First-principles data

When the encounter complex in the gas-phase protolytic reaction of Nb(CH3O)2Cl3 with CH3OH yielding Nb(CH3O)3Cl2 and HCl (total electron spin 0) is calculated with ωB97X-D3(BJ), the d(Nb–Cl) for the bond broken by the reaction is 2.41 Å, the Nb-Cl Mayer bond order (bond broken by the reaction) is 0.90, the d(H–O) for the bond broken by the reaction is 0.97 Å, the H-O Mayer bond order (bond broken by the reaction) is 0.92, the Nb-O internuclear distance for the bond formed in going from reactants to products is 2.31 Å and the Mayer bond order for the niobium–oxygen bond established in the course of the reaction is 0.32.